Formula & System & Theory & Remark & Neutral F removal energy at frozen geometry [eV] \\
\hline
dimerized Si(100) (2×1) carrying 5.1 F atoms/nm² on former H sites of an adlayer of one H per dimer atom & recoil ejection of F from the surface, 1.18 nm² slab at 0 K, outermost F launched along the outward normal, 1 bond to substrate Si & RPBE on r2SCAN geometries & the same calculation in r2SCAN missed its lab check on differences between elements' cohesive energies & 5.52 \\